Simulation summary

1. Sn₃AlIn₂Au₄ (P3m1): r2SCAN absorption of a small sphere in water (400 to 700 nm) 10 μm²/μm³, absorption of a small sphere in water (700 to 1350 nm) 2.8 μm²/μm³
2. BiRh₂La₂ (P4/mbm): r2SCAN elastic constant (C11) 110 GPa, elastic constant (C12) 87.9 GPa, elastic constant (C13) 69.9 GPa, elastic constant (C33) 119 GPa, elastic constant (C44) 26.0 GPa, elastic constant (C66) 30.6 GPa
3. Cs₃AtCl₂ (P3̄m1): r²SCAN shifted to the HSE06 gap + spin-orbit coupling refractive index at 589 nm (across c) 1.72, refractive index at 589 nm (along c) 1.74
4. Na₂In₂B₂P₄O₁₈H₂ (P2₁/c): HSE06 theoretical least direct gap 6.36 eV, theoretical band gap with spin-orbit coupling 6.30 eV